1. In4NSb3 in No. 115: PBEsol lattice constant a 4.332 Å, length of lattice vector c 12.22 Å
2. KNaPt4Se3S3 in No. 8: mBJ theoretical band gap 1.47 eV
3. ordered Ga0.5Al0.5As in No. 156, (11-20) surface, d_slab = 12.0 Å: LDA conduction band minimum below the vacuum level 4.11 eV
4. K5Cl3Br2 in C2/m, S substituting for Cl (site 2 of 2), 11.1% S: PBE theoretical largest eigenvalue gap in the neighborhood of the Fermi level 3.183 eV, theoretical E_gap (HOMO-LUMO) 0.502 eV
5. ordered RuGe0.5Si0.5 in No. 4, (001) surface, d_slab = 9.5 Å: PBEsol work function 4.64 eV
6. ordered Sc0.5In0.5N in No. 156, (11-20) surface, d_slab = 7.1 Å: B3LYP+D3(BJ)-ATM conduction band minimum below the vacuum level 2.69 eV
7. silicon(IV) oxide in No. 141, N(O), 25% N substitution: PBE (remark: doubtful) maximum local spin moment 0.292 μB
8. B2 iron rhodium: RPBE theoretical band gap 0.00 eV
9. CoCu2 in I4/mmm: PET-OMat-S (machine-learned potential) bulk modulus K 160 GPa
10. zinc monosulfide in No. 160, As(S), doped at 1 in 16, biaxially strained by -1% in the (111) plane: PBE (remark: doubtful: it includes the strain energy of another functional's geometry) energy of substitution 2.69 eV
11. intermetallic TiTaRu2 in No. 123, (110) surface, d_slab = 6.5 Å: PET-OMat-S (machine-learned potential) surface energy per unit area 2.28 J/m^2
12. BiSb3Te6 in No. 8: optB88-vdW theoretical E_gap (HOMO-LUMO) 0.140 eV